DFT results

Within hybrid DFT (HSE06), AuCuIn (110) (space group I4mm, tetragonal) (t_film = 9.6 Å) (remark: doubtful) is found to have an electron work function of 4.50 eV.
Within HISS, KUF6 (11-20) (space group R-3, rhombohedral) (t_film = 7.7 Å) is found to have a largest local magnetic moment (spin contribution) of 0.846 μ_B.
BaZrWN4 (100) (space group P2_1/m, monoclinic) (t_film = 10.9 Å) was studied in DFT (PBEsol), where its E_vac − E_VBM equals 4.72 eV.
YRuIn5 (space group P4/mmm) was studied in vdW-DF3-opt1, where its electronic density of states near the Fermi level (within about 0.4 eV) equals 0.423 states/eV per atom.
rock-salt PbTe was studied in MS0, where its calculated largest energy gap near the Fermi level equals 0.825 eV and its calculated energy of the lowest unoccupied state relative to the highest occupied state equals 0.825 eV. Experimentally, it has a band gap of 0.31 eV (cubic, 298 K).
Neutral interstitial Pd in Pd3AuSn2Sb6 (space group R-3, rhombohedral) (24-atom cell, μi = μi(pure element)) was studied in SevenNet-0 (machine-learned potential), where its defect formation energy equals -0.17 eV.
A Pt atom occupying an Al lattice site in MgAl2O4 (space group I4_1/amd, tetragonal) (1/8 substitution) was studied in LAK, where its total spin moment per cell equals 1 μ_B and its largest local magnetic moment (spin contribution) equals 0.630 μ_B.
Within r2SCAN+rVV10, a Ge atom occupying a Co lattice site in L21 Co2FeAl (1/16 substitution) is found to have an electronic density of states near the Fermi level (within about 0.4 eV) of 0.322 states/eV per atom, a spin polarization around the Fermi energy of 6.65 %, a total spin moment per cell of 41.08 μ_B and a largest local magnetic moment (spin contribution) of 3.005 μ_B.
Within hybrid DFT (HSE06), a neutral Co vacancy (site 2 of 7) in Co7Ge2Si2 (space group P3m1) (33-atom cell) is found to have an electronic density of states near the Fermi level (within about 0.4 eV) of 0.200 states/eV per atom, a spin polarization around the Fermi energy of -9.99 %, a total spin moment per cell of 28.33 μ_B and a largest local magnetic moment (spin contribution) of 2.076 μ_B.
Within DFT (r2SCAN), PdAgF4 (100) (space group C2/m, monoclinic) (t_film = 10.7 Å) is found to have an electronic density of states near the Fermi level (within about 0.2 eV) of 0.291 states/eV per atom.
Within DFT (r2SCAN), a vanadium atom occupying a Nb lattice site in NbMnPd2 (space group P4/mmm, tetragonal) (1/8 substitution) (remark: doubtful) is found to have a length of lattice vector a of 3.918 Å, a lattice parameter c of 3.941 Å, a mean dopant-site bond length (CN = 12) of 2.757 Å and a volume change per atom of -0.481 %.
SrRhO6I (space group P312) was studied in DFT (PBEsol), where its incompressibility equals 102 GPa.